{"compound": "Sc-V co-doped m-ZrO₂ (P21/c), 6.25 cat% Sc and 6.25 cat% V", "system": "stress-free, Zr₂₈Sc₂V₂O₆₄ SQS supercell, one configuration", "method": "DFT-r2SCAN", "mean static permittivity (at fixed strain)": 21.9, "lowest principal static permittivity (at fixed strain)": 16.9, "middle principal static permittivity (at fixed strain)": 23.3, "highest principal static permittivity (at fixed strain)": 25.5}
{"compound": "tetragonal (P42/nmc) ZrO2 with Ti on 12.5% of the cation sites", "system": "clamped to the polar phase's (001) plane at +2% biaxial strain, in its own lowest orientation, one quasi-random Zr28Ti4O64 cell", "method": "DFT-PBEsol", "remark": "the same calculation in r2SCAN+rVV10 missed its lab check; the tetragonal cell is distorted, and is tetragonal only on average", "mean static permittivity (at fixed strain)": 39.3, "static permittivity normal to the film (at fixed strain, with its fourfold axis in the film's plane)": 45.0, "lowest principal static permittivity (at fixed strain)": 20.2, "middle principal static permittivity (at fixed strain)": 42.5, "highest principal static permittivity (at fixed strain)": 55.1}
{"compound": "tetragonal P42/nmc Hf₀.₅Zr₀.₅O₂ with Sr substituting 9.38% of the cation sites and charge-compensating vacancies on 4.69% of the O sites", "system": "stress-free, Zr₁₅Hf₁₄Sr₃O₆₁ SQS supercell, one configuration", "method": "DFT (LDA)", "remark": "the same calculation in r2SCAN+rVV10 missed its lab check; the tetragonal cell is distorted, and is tetragonal only on average; the cell is held, and may deform if free; nearer to cubic than to tetragonal", "mean static permittivity (at fixed strain)": 29.7, "lowest principal static permittivity (at fixed strain)": 25.6, "middle principal static permittivity (at fixed strain)": 28.6, "highest principal static permittivity (at fixed strain)": 35.0}
{"compound": "scandium-doped Hf₀.₅Zr₀.₅O₂, monoclinic P21/c polymorph, 6.25% cation-site substitution, 1.56% of O sites vacant as compensation", "system": "in-plane cell vectors of the polar phase's (111) plane scaled by -1% biaxial strain, own orientation of lowest energy, one special quasi-random Hf₁₅Zr₁₅Sc₂O₆₃ cell", "method": "DFT-r2SCAN", "remark": "not checked against measurements; the monoclinic phase is strongly distorted", "mean static permittivity (at fixed strain)": 22.9, "static permittivity normal to the film (at fixed strain, with its long axis at about 55° to the film's normal, its twofold axis at about 55° to the film's normal and the normal within its acute angle)": 22.0, "mean optical permittivity": 4.66, "lowest principal static permittivity (at fixed strain)": 16.3, "middle principal static permittivity (at fixed strain)": 22.3, "highest principal static permittivity (at fixed strain)": 30.1}
{"compound": "polar orthorhombic (Pca21) ZrO2 with Al on 6.25% of the cation sites, Ga on 6.25% of the cation sites and compensating vacancies on 3.12% of the O sites", "system": "stress-free, one quasi-random Zr28Al2Ga2O62 cell", "method": "r2SCAN+rVV10", "remark": "the polar phase is strongly distorted", "mean static permittivity (at fixed strain)": 27.7, "static permittivity along the long axis a (at fixed strain)": 20.5, "static permittivity along b (at fixed strain)": 28.0, "static permittivity along the polar axis c (at fixed strain)": 34.5}
{"compound": "(N + F)-doped rutile TiO₂ (16-f.u. cell, O sites substituted with 1 N and 1 F)", "system": "lowest arrangement found, stress-free, space group Fmm2, the ideal rutile cell's axes a ≤ b, single domain at 0 K and fixed strain", "method": "DFT (LDA)", "remark": "the same calculation in r2SCAN+rVV10 missed its lab check; functionals disagree over twofold along one direction; functionals disagree on how polar it is; the cell is polar, so this may be a frozen ferroelectric's response; undoped rutile TiO2 comes out much too soft", "mean static permittivity": 233, "static permittivity along a": 204, "static permittivity along b": 204, "static permittivity along c": 291}
{"compound": "rutile-type TiO₂ with 2 substitutional Ga on the Ti sublattice and 1 vacancy on the O sublattice per 8-formula-unit cell", "system": "pseudomorphic (101) film on IrO₂, lowest-energy arrangement identified, space group P1, parent rutile axes, single-domain constant-strain response at 0 K", "method": "DFT (LDA)", "remark": "the same calculation in r2SCAN+rVV10 missed its lab check; for one orientation of the dopants; undoped rutile TiO2 comes out much too soft", "mean static permittivity": 80.8, "static permittivity normal to the film": 76.0, "static permittivity along a": 107, "static permittivity along b": 83.2, "static permittivity along c": 51.8}
{"compound": "(001)-oriented rock-salt MgO/BeO superlattice", "system": "4 and 2 cation planes in turn, stress-free, space group Pmn21, pseudocubic axes a ≤ b, single domain at 0 K and fixed strain", "method": "DFT-PBEsol", "remark": "not checked against measurements; the rock-salt cell is probably only metastable; r2SCAN+rVV10 misses the rise in permittivity seen in real (Be,Mg)O films", "mean static permittivity": 11.3, "static permittivity normal to the layers": 11.9, "static permittivity along a": 11.0, "static permittivity along b": 11.0, "static permittivity along c": 11.9}
{"compound": "magnesium-doped HfO₂, monoclinic P21/c polymorph, 3.12% cation-site substitution, 1.56% of O sites vacant as compensation", "system": "stress-free, Hf₃₁MgO₆₃ SQS supercell, one configuration", "method": "DFT-PBEsol", "mean static permittivity (at fixed strain)": 17.9, "lowest principal static permittivity (at fixed strain)": 14.9, "middle principal static permittivity (at fixed strain)": 18.6, "highest principal static permittivity (at fixed strain)": 20.3}
{"compound": "polar Pca2₁ phase of Hf₀.₅Zr₀.₅O₂ with 6.25 cat.% Ca and compensating vacancies on 3.12% of O sites", "system": "(001) thin film under 0% biaxial strain, one quasirandom Hf₁₅Zr₁₅Ca₂O₆₂ supercell", "method": "DFT-r2SCAN", "remark": "not checked against measurements", "mean static permittivity (at fixed strain)": 23.4, "static permittivity normal to the film (at fixed strain)": 25.7, "mean optical permittivity": 4.73, "static permittivity along the long axis a (at fixed strain)": 20.5, "static permittivity along b (at fixed strain)": 24.1, "static permittivity along the polar axis c (at fixed strain)": 25.7}
{"compound": "cell of 16 MgO formula units in the NaCl structure with 8 Be substituting for Mg", "system": "most favorable arrangement found, cell and ions relaxed, space group P1, pseudo-cubic axes with a ≤ b ≤ c, monodomain fixed-strain response at 0 K", "method": "DFT-PBEsol", "remark": "the same calculation in r2SCAN+rVV10 missed its lab check; the rock-salt cell is probably only metastable; the rock-salt cell is far from its ideal form; r2SCAN+rVV10 misses the rise in permittivity seen in real (Be,Mg)O films", "mean static permittivity": 9.60, "static permittivity along a": 10.0, "static permittivity along b": 9.78, "static permittivity along c": 9.02}
{"compound": "tetragonal P42/nmc ZrO₂ with Sc substituting 6.25% of the cation sites and charge-compensating vacancies on 1.56% of the O sites", "system": "in-plane cell vectors of the polar phase's (001) plane scaled by 0% biaxial strain, own orientation of lowest energy, one special quasi-random Zr₃₀Sc₂O₆₃ cell", "method": "r2SCAN+rVV10", "remark": "this method missed its lab check", "mean static permittivity (at fixed strain)": 48.9, "static permittivity normal to the film (at fixed strain, with its fourfold axis in the film's plane)": 63.0, "lowest principal static permittivity (at fixed strain)": 19.0, "middle principal static permittivity (at fixed strain)": 59.4, "highest principal static permittivity (at fixed strain)": 68.2}